crystal	space group	system	method	result
Ra3BaO4	P-6m2	-	DFT-r2SCAN	crystallographic density D$_x$ 8.07 g/cc; energy relative to competing phases 18 meV atom⁻¹; atomization energy per atom 4.78 eV per atom
orthorhombic cobalt thorium nitride CoThN	Cmcm, #63	-	DFT-r2SCAN	crystallographic density D$_x$ 10.50 g/cc; atomization energy per atom 6.09 eV per atom; DOS at E$_F$ 0.371 per eV per atom
tetragonal Ca$_3$OSi	I4/mmm, #139	NSP calculation	DFT-r2SCAN	crystallographic density D$_x$ 2.63 g/cc; atomization energy per atom 4.39 eV per atom
RbSrAs	Pnma	-	r2SCAN+rVV10	crystallographic density D$_x$ 3.91 g/cc; atomization energy per atom 2.94 eV per atom
SmGeSb	Cmcm	-	DFT-r2SCAN	crystallographic density D$_x$ 7.59 g/cc; energy relative to competing phases 102 meV atom⁻¹; DOS at E$_F$ 0.29 per eV per atom
monoclinic cesium scandium chromium sulfide CsScCr$_2$S$_5$	C2/m, #12	-	DFT-PBE	crystallographic density D$_x$ 3.83 g/cc; energy relative to competing phases 15 meV atom⁻¹; atomization energy per atom 4.32 eV per atom
trigonal vanadium rhenium chloride VReCl$_6$	P31m, #157	-	r2SCAN+U+rVV10	crystallographic density D$_x$ 3.90 g/cc; energy relative to competing phases 24 meV atom⁻¹
hexagonal intermetallic OsAl$_2$	P6$_4$22, #181	-	DFT-PBE	crystallographic density D$_x$ 9.56 g/cc; atomization energy per atom 5.62 eV per atom
orthorhombic hafnium tungsten nitride HfWN$_3$	Cmcm, #63	-	DFT-r2SCAN	crystallographic density D$_x$ 12.74 g/cc; atomization energy per atom 6.84 eV per atom; DOS at E$_F$ 0.248 per eV per atom
tetragonal AgAsLi$_2$Se$_4$	I$\bar{4}$2m, #121	-	DFT-r2SCAN	crystallographic density D$_x$ 4.40 g/cc; energy relative to competing phases 20 meV atom⁻¹; atomization energy per atom 2.97 eV per atom
triclinic copper manganese fluoride CuMnF$_4$	P1, #1	-	r2SCAN+U	crystallographic density D$_x$ 4.31 g/cc; energy relative to competing phases 35 meV atom⁻¹
monoclinic potassium lanthanum mercury oxide KLaHg$_2$O$_4$	C2/m, #12	-	DFT-r2SCAN	crystallographic density D$_x$ 6.50 g/cc; energy relative to competing phases -3 meV atom⁻¹; atomization energy per atom 3.85 eV per atom